Computed values

1. Cu2TlAlTe4 (I-42m): DFT-PBEsol (remark: without LO-TO splitting) top zone-centre optical mode 325 cm-1
2. ZrVW (P4/nmm, No. 129), at the lattice parameters of TiVW: DFT (r2SCAN) density of states N(E) averaged over approximately E_F ± 0.2 eV 1.041 states/eV per atom, isotropically averaged Drude plasma energy 5.646 eV, Drude ħω_p (ab-plane component) 6.200 eV, c-axis Drude plasma frequency 4.332 eV, direction-averaged ρλ 6.819 10⁻¹⁶ Ω m², ρλ figure of merit for basal-plane transport 5.595 10⁻¹⁶ Ω m²